When amorphous Ge$_{0.27}$Sb$_{0.18}$Te$_{0.55}$ is calculated with r2SCAN+rVV10 (remark: a learned potential made the glass), the mass per unit volume is 5.636 g/cm^3, the tensile modulus is 24.3 GPa, the mean coordination number is 2.81, the mean bond length ⟨d⟩ is 2.797 Å and the ΔE$_{f}$ is 0.0355 eV per atom. When amorphous Ge$_{0.15}$Sb$_{0.23}$Te$_{0.22}$Se$_{0.4}$ is calculated with r2SCAN with HSE06's shift (remark: a learned potential made the glass; this method failed a lab check: Tauc gap, between like materials), the calculated Tauc gap is 1.09 eV. When amorphous Ti$_{0.54}$Al$_{0.46}$O$_{1.77}$ is calculated with r2SCAN with HSE06's shift (remark: a learned potential made the glass), the calculated Tauc gap is 4.10 eV and the index of refraction at 633 nm is 2.139. When amorphous Si-N-C (38 at.% N and 21 at.% C, balance Si, density 2.297 g/cm³) is calculated with r2SCAN+rVV10 (remark: a learned potential made the glass), the tensile modulus is 158 GPa, the mean bond length ⟨d⟩ is 1.792 Å, the ΔE$_{f}$ is -0.376 eV per atom and the hydrostatic pressure is -6.6 GPa. We ran r²SCAN on amorphous Ta$_{0.52}$Ba$_{0.19}$Ti$_{0.17}$Ge$_{0.12}$O$_{2.07}$ (remark: a learned potential made the glass) and found that its ε$_{s}$ is 16.9. We ran r²SCAN on amorphous Ni50W50 (remark: a learned potential made the glass) and found that its mass per unit volume is 15.10 g/cm^3, its mean coordination number is 12.3, its mean bond length ⟨d⟩ is 2.663 Å and its ΔE$_{f}$ is 0.209 eV per atom. When amorphous 85.1HfO₂–12.3TiO₂–2.6La₂O₃ (mol%) is calculated with r²SCAN (remark: a learned potential made the glass), the ε$_{s}$ is 20.0. We ran r2SCAN+rVV10 on amorphous Si50La30Hf20 oxide (remark: a learned potential made the glass) and found that its mass per unit volume is 5.002 g/cm^3, its tensile modulus is 87.5 GPa, its average cation coordination number is 5.37, its mean bond length ⟨d⟩ is 2.090 Å and its ΔE$_{f}$ is -3.38 eV per atom. We ran HSE06 on amorphous Sb24Ge23Ga12Se41 (remark: a learned potential made the glass) and found that its calculated gap without tail states is 1.49 eV. We ran r2SCAN+rVV10 on amorphous Sb$_{0.51}$Se$_{0.49}$ (remark: a learned potential made the glass) and found that its mass per unit volume is 5.466 g/cm^3, its tensile modulus is 22.6 GPa, its mean coordination number is 2.67, its mean bond length ⟨d⟩ is 2.707 Å and its ΔE$_{f}$ is -0.123 eV per atom. When amorphous Hf$_{0.6}$Al$_{0.2}$Zr$_{0.14}$Si$_{0.06}$O$_{1.9}$ is calculated with r²SCAN (remark: a learned potential made the glass), the ε$_{s}$ is 16.8. When amorphous Ge$_{0.11}$As$_{0.13}$Se$_{0.76}$ is calculated with r2SCAN with HSE06's shift (remark: a learned potential made the glass), the index of refraction at 1550 nm is 2.590. When amorphous Ni54Co27Ti10Nb9 is calculated with r²SCAN (remark: a learned potential made the glass), the mass per unit volume is 8.515 g/cm^3, the mean bond length ⟨d⟩ is 2.551 Å and the ΔE$_{f}$ is -0.0573 eV per atom. When amorphous Ti$_{0.37}$Al$_{0.36}$Hf$_{0.27}$O$_{1.82}$ is calculated with r²SCAN (remark: a learned potential made the glass), the ε$_{s}$ is 18.3. When amorphous Ge32Te56Se12 is calculated with r²SCAN (remark: a learned potential made the glass), the ε$_{s}$ is 20.6. When amorphous Al54Ta30Nb16 oxide is calculated with r2SCAN+rVV10 (remark: a learned potential made the glass), the mass per unit volume is 5.104 g/cm^3, the tensile modulus is 107 GPa, the average cation coordination number is 5.00, the mean bond length ⟨d⟩ is 1.886 Å and the ΔE$_{f}$ is -3.07 eV per atom. We ran r2SCAN with HSE06's shift on amorphous Sb$_{0.15}$Te$_{0.56}$Se$_{0.09}$S$_{0.2}$ (remark: a learned potential made the glass) and found that its index of refraction at 1550 nm is 4.388. When amorphous Ge40As21Te39 is calculated with r2SCAN+rVV10 (remark: a learned potential made the glass), the mass per unit volume is 5.382 g/cm^3, the tensile modulus is 31.8 GPa, the mean coordination number is 3.05, the mean bond length ⟨d⟩ is 2.614 Å and the ΔE$_{f}$ is 0.0778 eV per atom. We ran r²SCAN on amorphous Co$_{0.68}$Zr$_{0.16}$B$_{0.16}$ (remark: a learned potential made the glass) and found that its mass per unit volume is 8.003 g/cm^3, its mean coordination number is 12.0, its mean bond length ⟨d⟩ is 2.535 Å and its ΔE$_{f}$ is -0.0837 eV per atom. We ran r2SCAN with HSE06's shift on amorphous Zn$_{0.49}$Ga$_{0.26}$W$_{0.14}$Sn$_{0.11}$O$_{1.52}$ (remark: a learned potential made the glass) and found that its calculated Tauc gap is 3.54 eV and its index of refraction at 633 nm is 2.015. We ran r2SCAN+rVV10 on amorphous In$_{0.59}$Zn$_{0.21}$Si$_{0.2}$O$_{1.5}$ (remark: a learned potential made the glass) and found that its mass per unit volume is 5.786 g/cm^3, its tensile modulus is 95.2 GPa, its average cation coordination number is 4.98, its mean bond length ⟨d⟩ is 2.042 Å and its ΔE$_{f}$ is -2.02 eV per atom. When amorphous Si$_{0.75}$La$_{0.11}$Ba$_{0.08}$K$_{0.06}$O$_{1.77}$ is calculated with r2SCAN+rVV10 (remark: a learned potential made the glass), the mass per unit volume is 3.176 g/cm^3, the tensile modulus is 56.9 GPa, the average cation coordination number is 4.76, the mean bond length ⟨d⟩ is 2.033 Å and the ΔE$_{f}$ is -3.08 eV per atom. We ran r²SCAN on amorphous Hf$_{0.74}$Ta$_{0.14}$Al$_{0.12}$O$_{2.01}$ (remark: a learned potential made the glass) and found that its ε$_{s}$ is 17.9. We ran r2SCAN with HSE06's shift on amorphous Al$_{0.52}$Zr$_{0.2}$Si$_{0.19}$Mg$_{0.09}$O$_{1.65}$ (remark: a learned potential made the glass) and found that its calculated Tauc gap is 5.71 eV and its index of refraction at 633 nm is 1.749.